- wurtzite ZnO doped with Sn (2.08% of cation sites), charge-compensated by cation vacancies (2.08% of cation sites), no applied stress, one SQS realization with cell contents Zn46SnO48, uniformly poled (one domain): PBEsol (remark: not checked against measurements; the gap is narrow, which makes responses unsure) piezoelectric stress coefficient e33 1.37 C m⁻², piezoelectric stress coefficient e31 -0.53 C m⁻², piezoelectric stress coefficient e15 -0.46 C m⁻², piezoelectric modulus e31,f of a laterally clamped film -1.25 C m⁻²
- wurtzite ZnS with 33.3% Mg on the cation sublattice, no applied stress, one SQS realization with cell contents Zn32Mg16S48, uniformly poled (one domain): LDA (remark: not checked against measurements) piezoelectric stress coefficient e33 0.38 C m⁻², piezoelectric stress coefficient e31 -0.22 C m⁻², piezoelectric stress coefficient e15 -0.16 C m⁻², piezoelectric modulus e31,f of a laterally clamped film -0.37 C m⁻²